First-principles data

According to r²SCAN, ZnAl2S4 (zinc thioaluminate) [Pm] has an electrons per atom (filled shells, Zn 3d) of 10, a band centre from the valence band top (filled shells, Zn 3d) of -7.25 eV, an electrons per atom (filled shells, Al 3p) of 1.6, an electrons per atom (filled shells, S 3p) of 4.9 and a band centre from the valence band top (filled shells, S 3p) of -3.24 eV.
At the r²SCAN+U level, Ag2MnF8 [C2/m] shows an electron mass (along c) of 4.4 m_e and an electron mass (along b) of 17 m_e.
At the r²SCAN+U shifted to the HSE06 gap level, MnTe2O5 [Pbcn] shows a refractive index at 589 nm (along a) of 2.14, a refractive index at 589 nm (along b) of 2.16 and a refractive index at 589 nm (along c) of 2.16.
According to r²SCAN, ZrO2 [Pca21] has a theoretical least direct gap slope with log volume of -0.84 eV and a hydrostatic bulk modulus of 205 GPa. As measured, ZrO2 (phase not stated) has a bulk modulus of 212 GPa.
At the r²SCAN level, Sc3SnB [Pm-3m] shows a states at Fermi level with spin-orbit coupling of 0.24 per eV per atom.
According to r²SCAN+rVV10, KCuGa2Cl8 [P-3] has an electron density of states mass of 0.48 m_e, an effective density of conduction states at 300 K of 8.4e+18 per cm³, a distance to the next conduction band of 0.82 eV, a hole mass of 29 m_e, a hole density of states mass of 29 m_e and an effective density of valence states at 300 K of 3.9e+21 per cm³.
According to r²SCAN, Ta2S3 [P6322] has a bulk modulus of 116 GPa.
According to r²SCAN+rVV10, C15H12N6OPbS2 [P-1] has a mean electron mass of 4.00 electron masses.
According to r²SCAN, CuAu6Sn [C2/m] has a reflectance (450 nm) of 54 %, a reflectance (550 nm) of 69 %, a reflectance (633 nm) of 76 % and a reflectance (650 nm) of 77 %.
At the r²SCAN level, K2Na2Eu4Ta2O13 [C2/c] shows a field gradient Vzz (K) of 1.44 ×10²¹ V/m², a field gradient's asymmetry (K) of 0.63, a quadrupole coupling size (K) of 2.11 MHz, a highest NQR line (K) of 1.12 MHz, a field gradient Vzz (Na) of 0.69 ×10²¹ V/m² and a field gradient's asymmetry (Na) of 0.26.
According to r²SCAN, SrFeGe3 [I4mm] has a mean Bader charge (Sr) of 1.38 e, a mean Bader charge (Fe) of 0.01 e and a mean Bader charge (Ge) of -0.47 e.
According to r²SCAN+U, Ba2GdMoO6 [C2/m] has an elastic constant (C44) of 51.2 GPa, an elastic constant (C55) of 55.5 GPa, an elastic constant (C66) of 42.8 GPa, an elastic constant (C15) of -7.0 GPa, an elastic constant (C25) of 1.8 GPa and an elastic constant (C35) of 6.4 GPa.